Simulation summary

Crystal	Space group	Case	Functional	Result
tetragonal ordered ZrIn₀.₈Al₀.₂	#123	(105) facet	r2SCAN meta-GGA	vacuum work function 4.13 eV
orthorhombic Mn₆Co₅Ge	#47	-	r2SCAN meta-GGA	volume per atom 12.0 Å3/atom
monoclinic Sc₄SiS₂	#12	-	r2SCAN meta-GGA	net magnetization 0.00 μB/atom
μ-Mo₆Fe₇	-	-	r2SCAN meta-GGA	compression modulus 188 GPa
ZnCN2	I-42d	-	HSE06 hybrid DFT	formation energy per atom -0.09 eV atom⁻¹
HgCd2Te3	Cmc21	-	perturbation theory (r²SCAN)	clamped-ion permittivity ε_∞ used for AMSET transport calculations 8.7
KBaBO3	C2/m	-	r2SCAN meta-GGA	net magnetization 0.00 μB/atom
hexagonal DyIr₆B₄	#191	-	r2SCAN meta-GGA	volume per atom 14.0 Å3/atom
Mg2Ga2Te2S3	P-3m1	temperature: 600, bands: hse06, carriers: holes, doping: 19	AMSET without the carriers' screening of phonons (r²SCAN's bands fitted to HSE06's, without spin-orbit coupling)	Seebeck coefficient calculated with AMSET at 600 K and a hole concentration of 10¹⁹ cm⁻³ 440 μV K⁻¹; maximum p-type power factor at 600 K from AMSET 10.7 μW/(cm K²); maximum p-type power factor along the best axis at 600 K from AMSET 16.0 μW/(cm K²); thermoelectric power factor (PF) anisotropy ratio, best/worst axis, with hole doping optimized for the best axis (AMSET, T = 600 K) 102.9; peak p-type ZT at 600 K with an assumed lattice thermal conductivity 0.49
rhombohedral Hf₈C₃N₂	#166	-	r²SCAN, from the optical spectrum	plasma frequency of the conduction electrons 3.04 eV
wolframite-type indium niobate	-	-	r²SCANh	ε(0) 19.1
BaSn3O4	P-62c	-	r2SCAN meta-GGA	crystallographic density D_x 5.92 g/cm³; E_coh 4.72 eV atom⁻¹